Compound & Symmetry & Case & Method & Remark & Result \\
\hline
Na$_{3}$InI$_{2}$Cl$_{4}$ & No. 2 & +3% (001) biaxial strain, out-of-plane dimension fixed & PBEsol & without LO-TO splitting & top zone-centre optical mode 215 cm-1 \\
GaAl$_{2}$BP$_{4}$ & No. 156 & - & LDA & - & lowest ω$_{opt}$(Γ) (< 0 if imaginary) 71.94 cm-1 \\
ordered Ta$_{1.5}$Nb$_{0.5}$Ru$_{3}$ & No. 38 & - & PET-OMat-S (machine-learned potential) & - & volume per atom 16 A^3/atom \\
TlTaF$_{6}$ & No. 225 & - & TASK & - & harmonic mean of the directional hole effective masses 1.075 m₀ \\
Ir$_{2}$Ga$_{3}$ & No. 164 & - & PBEsol & - & volume per atom 16 A^3/atom \\
BP & No. 194 & - & RPA@r2SCAN & - & ΔE relative to the ZB phase 1355 meV per atom \\
Ru2Si & Fm-3m & - & HSE06 & - & E$_{f}$ -0.1 eV per atom \\
SnPbCd$_{2}$SeTe$_{3}$ & No. 6 & - & r2SCAN & - & density 6.103 g/cm^3; average distance from each atom to its closest neighbor 2.831 angstrom; lattice parameter along the a axis 7.689 angstrom; cell parameter along the b axis 4.437 angstrom; unit cell dimension c 8.458 angstrom; lattice angle β of the conventional cell 107.3 degrees \\
HgSiF$_{6}$ & No. 148 & - & HSE06 & - & lowest ω$_{opt}$(Γ) (< 0 if imaginary) 90.24 cm-1 \\
MgMn4Sn & F-43m & - & HISS+SOC & - & volume per atom 13 A^3/atom \\
delafossite CuInO$_{2}$ & - & uniaxially strained by -0.75% along [11$\bar{2}$0] & PBEsol & - & E$_{strain}$ 0.316 meV per atom; tension-positive uniaxial stress -0.992 GPa \\
ErCu4Zn & F-43m & with the lattice vectors of ScCu4Zn & OFR2 & - & magnetic moment 0.5 μB/atom \\